Simulation summary

LiY2CuSe4 (R3m) by mBJ → calculated mBJ band gap indirectness (E_dir − Eg) 0.67 eV
As1 Ba1 Li1 (P-6m2) by HSEsol → ΔHf -1.1 eV per atom
Hf1 O6 Ti2 (P-31m) by DFT-r2SCAN → r2SCAN high-frequency relative permittivity 5.73
AgSO4 (silver(II) sulphate) (I-4) by r2SCAN+rVV10 → maximum local moment m_max 0.46 μB, spontaneous magnetization 0.00 T, magnetic energy difference ΔE = E_other − EFM (lowest-energy other order) -8 meV per magnetic atom